First-principles data

ordered In0.5Ga0.5S in P-3m1, As_{S} center (next to 3 Ga), x_As = 6.25% by PBE+D3(BJ) -> lattice parameter along the a axis 3.762 Å, c lattice constant 15.62 Å, avg. dopant–NN distance (3 neighbors) 2.433 Å, relative change in mean atomic volume 0.379 %
nickel monoaluminide (NiAl) in P4/mmm, Co_{Ni} center, (001)-oriented, in-plane biaxial strain of -1%, 1 of 16 sites doped by GGA-PBE -> lattice parameter along the a axis 2.864 Å, c lattice constant 2.928 Å, avg. dopant–NN distance (8 neighbors) 2.491 Å, relative change in mean atomic volume -0.205 %